DFT results

Task: estimate the r²SCAN+rVV10 result for Cu₂F₆Rb in No. 141.
Answer: density 4.24 g/cm³, energy above competing phases -18 meV/atom, cohesive energy 3.74 eV/atom and states at Fermi level 0.14 per eV per atom

Q: What does r2SCAN give for EuGaBS4 in P2?
A: The density is 4.15 g/cm³, the energy above competing phases is 136 meV/atom and the cohesive energy is 4.36 eV/atom.

Task: estimate the r2SCAN result for Ge₄IrPt₃Th₂ in No. 99.
Answer: density 13.46 g/cm³, cohesive energy 6.11 eV/atom and states at Fermi level 0.46 per eV per atom

Q: What does r2SCAN give for AlCaFSi in No. 129?
A: The density is 2.68 g/cm³, the energy above competing phases is 44 meV/atom and the cohesive energy is 4.58 eV/atom.

Task: estimate the PBE+U result for MnO₄Te in No. 14.
Answer: density 5.49 g/cm³

Task: estimate the r2SCAN result for CrO in P42/mmc.
Answer: density 4.90 g/cm³, energy above competing phases 81 meV/atom and cohesive energy 5.11 eV/atom

Q: What does PBE give for F₇InZr in No. 4?
A: The density is 4.35 g/cm³, the energy above competing phases is 8 meV/atom and the cohesive energy is 5.00 eV/atom.

Task: estimate the r²SCAN+rVV10 result for AsCl₅ in No. 59.
Answer: density 2.55 g/cm³, energy above competing phases 20 meV/atom and cohesive energy 2.26 eV/atom

Task: estimate the PBE result for Pd₈Se in No. 65.
Answer: density 10.68 g/cm³, energy above competing phases 16 meV/atom, cohesive energy 3.66 eV/atom and states at Fermi level 1.23 per eV per atom

Q: What does r2SCAN give for Ba₂CuF₂O₂ in No. 139?
A: The density is 5.76 g/cm³, the energy above competing phases is 79 meV/atom, the cohesive energy is 4.98 eV/atom and the states at Fermi level is 0.04 per eV per atom.

Q: What does r2SCAN give for Ge₂Ni₃Si in No. 194?
A: The density is 7.25 g/cm³, the energy above competing phases is 79 meV/atom, the cohesive energy is 4.67 eV/atom and the states at Fermi level is 0.43 per eV per atom.

Q: What does r2SCAN give for Nb4Tl2C3 in P-3m1?
A: The density is 10.02 g/cm³, the cohesive energy is 6.28 eV/atom and the states at Fermi level is 0.351 per eV per atom.

Task: estimate the PBE result for GaSe₈Zr₄ in No. 216.
Answer: density 5.43 g/cm³, energy above competing phases 47 meV/atom, cohesive energy 4.93 eV/atom and states at Fermi level 0.49 per eV per atom

Task: estimate the r²SCAN+rVV10 result for Cl₆Cu₃Mo in No. 157.
Answer: density 3.95 g/cm³, energy above competing phases 54 meV/atom and cohesive energy 3.46 eV/atom

Q: What does r²SCAN+rVV10 give for TlAgPbTe2 in R-3m?
A: The density is 8.23 g/cm³, the energy above competing phases is 38 meV/atom and the cohesive energy is 3.03 eV/atom.

Task: estimate the PBE result for Co₃Fe₆Ti in No. 47.
Answer: density 7.86 g/cm³, energy above competing phases 35 meV/atom, cohesive energy 5.09 eV/atom and states at Fermi level 0.66 per eV per atom